Simulation summary

## rhombohedral MoAl5 (R-3c)
r2SCAN results
density of electronic states g(E) within roughly 0.4 eV on either side of the Fermi level: 0.257 states/eV per atom

## monoclinic PbGe5P6 (Cm)
rVV10 results
density of electronic states g(E) within roughly 0.4 eV on either side of the Fermi level: 0.128 states/eV per atom
VRH shear modulus G: 23.69 GPa
VRH-averaged elastic modulus E: 59.53 GPa
Poisson's ratio (Voigt–Reuss–Hill average): 0.256

## tetragonal Ba3Ti2Te6 (I4/mmm)
LDA results
density of electronic states g(E) within roughly 0.4 eV on either side of the Fermi level: 0.832 states/eV per atom
near-E_F spin polarization: 29.03 %
highest spin moment of any atom: 0.442 Bohr magnetons

## monoclinic Ba6CoNi2Ge3 (Cm)
LDA results
density of electronic states g(E) within roughly 0.4 eV on either side of the Fermi level: 0.959 states/eV per atom

## tetragonal Nb3MoV8 (P-4m2)
LDA results
density of electronic states g(E) within roughly 0.4 eV on either side of the Fermi level: 1.184 states/eV per atom

## tetragonal Ti2NbFe2Pd (I4/mmm)
r2SCAN results
density of electronic states g(E) within roughly 0.4 eV on either side of the Fermi level: 0.686 states/eV per atom
maximum phonon frequency at Γ (simulation cell): 338.3 1/cm

## hexagonal CoCu (P63/mmc)
PBEsol results
density of electronic states g(E) within roughly 0.4 eV on either side of the Fermi level: 1.025 states/eV per atom
near-E_F spin polarization: -63.83 %
highest spin moment of any atom: 1.596 Bohr magnetons

## orthorhombic Fe6Al3VSi2 (Cmmm), +1.6% uniaxial strain along [001]
HSE06 results
density of electronic states g(E) within roughly 0.4 eV on either side of the Fermi level: 0.297 states/eV per atom
strain energy per atom: 3.366 meV per atom
longitudinal stress in uniaxial tension (+) or compression (−): 6.128 GPa

## tetragonal TiTaO4 (I41md)
PBEsol results
density of electronic states g(E) within roughly 0.4 eV on either side of the Fermi level: 0.515 states/eV per atom
near-E_F spin polarization: 36.99 %
highest spin moment of any atom: 0.442 Bohr magnetons

## tetragonal V4WRu (P4/mmm)
PBEsol results
density of electronic states g(E) within roughly 0.4 eV on either side of the Fermi level: 0.704 states/eV per atom
maximum phonon frequency at Γ (simulation cell): 339.2 1/cm

## rhombohedral In5Ga2N5As2 (R3m), at 3 GPa
HSE06 results
density of electronic states g(E) within roughly 0.4 eV on either side of the Fermi level: 0.074 states/eV per atom

## La3Y3Zn3AlTl2 (Imm2)
r2SCAN results
density of electronic states g(E) within roughly 0.4 eV on either side of the Fermi level: 0.695 states/eV per atom

## Sn2GeC9 (P3m1)
r2SCAN results
density of electronic states g(E) within roughly 0.4 eV on either side of the Fermi level: 0.166 states/eV per atom

## hexagonal TiCu2 (P6/mmm)
optB88-vdW results
density of electronic states g(E) within roughly 0.4 eV on either side of the Fermi level: 0.757 states/eV per atom

## tetragonal Fe2AlGaGe2 (P4mm)
vdW-DF3-opt1 results
density of electronic states g(E) within roughly 0.4 eV on either side of the Fermi level: 0.619 states/eV per atom
E_mix (ref. FeAlGe and FeGaGe, both P4/nmm): -0.519 meV per atom

## CoNiMn2 (P4/mmm)
vdW-DF-cx results
density of electronic states g(E) within roughly 0.4 eV on either side of the Fermi level: 0.795 states/eV per atom
near-E_F spin polarization: 32.06 %
highest spin moment of any atom: 3.277 Bohr magnetons

## monoclinic Ga4Sb3As (Cm)
r2SCAN+D3(BJ)-ATM results
density of electronic states g(E) within roughly 0.4 eV on either side of the Fermi level: 0.031 states/eV per atom
E_mix (ref. GaAs and GaSb, both P63mc): 26.68 meV per atom

## orthorhombic Sc9Hf2Zr (Immm), -2.25% uniaxial strain along [010]
HSE06 results
density of electronic states g(E) within roughly 0.4 eV on either side of the Fermi level: 1.230 states/eV per atom
strain energy per atom: 1.631 meV per atom
longitudinal stress in uniaxial tension (+) or compression (−): -0.932 GPa

## orthorhombic Hf2ZrTa3Ti6 (Cmmm)
r2SCAN+rVV10 results
density of electronic states g(E) within roughly 0.4 eV on either side of the Fermi level: 1.362 states/eV per atom

## orthorhombic In2Ga3P3TeSe2 (Pmm2)
r2SCAN results
density of electronic states g(E) within roughly 0.4 eV on either side of the Fermi level: 0.050 states/eV per atom
maximum phonon frequency at Γ (simulation cell): 371.9 1/cm
E_mix (ref. In2Ga3P3Se3 and In2Ga3P3Te3, both Pmm2): -7.644 meV per atom

## monoclinic SnPb5Si4Ge2 (Cm)
HSE06 results
density of electronic states g(E) within roughly 0.4 eV on either side of the Fermi level: 0.051 states/eV per atom
E_mix (ref. Sn3Si2Ge and Pb3Si2Ge, both Imm2): 11.51 meV per atom

## AgNi2Ga (P4/mmm)
r2SCAN+rVV10 results
density of electronic states g(E) within roughly 0.4 eV on either side of the Fermi level: 0.480 states/eV per atom

## Ba2SrLa3Ca6 (I4mm)
PBEsol results
density of electronic states g(E) within roughly 0.4 eV on either side of the Fermi level: 1.501 states/eV per atom
VRH shear modulus G: 9.95 GPa
VRH-averaged elastic modulus E: 25.06 GPa
maximum phonon frequency at Γ (simulation cell): 152.8 1/cm
E_mix (ref. BaSr2Ca3 and BaLa2Ca3, both P4/mmm): 14.36 meV per atom
Poisson's ratio (Voigt–Reuss–Hill average): 0.259

## monoclinic Ba2Pd2Si3Ge3 (C2)
HISS results
density of electronic states g(E) within roughly 0.4 eV on either side of the Fermi level: 0.284 states/eV per atom
E_mix (ref. BaPdSi3 and BaPdGe3, both I4mm): 8.392 meV per atom